Formula  Space group  Case  Method  Result
NbAu8  I4/mmm  -  r2SCAN  formation energy from the elements 0.0 eV/atom
In2Ni3S2  R-3m  -  r2SCAN  V/N 16 Å^3/atom
Bi2AsS2  C2/m  -  HSE06  calculated band gap 0.7 eV
Bi3SbS6  P21/m  (001) surface  r²SCAN+rVV10  specific surface energy 0.3 J m-2
Cu3Si (tricopper silicide)  P63/mmc  (21-30) face  r2SCAN  work function Φ 4.6 eV
pyrite-type SiN2  -  -  r2SCAN  V/N 7 Å^3/atom
HgAg2SiTe4  I-4  -  derived from r²SCAN and from the RPA on formation and cohesion (on r²SCAN's orbitals)  ΔEf(RPA) − ΔEf(DFT) 0.021 eV/atom
CdHg2Te2S  Cmc21  -  HSE06  calculated lowest direct bandgap 0.66 eV; calculated band gap with SOC 0.47 eV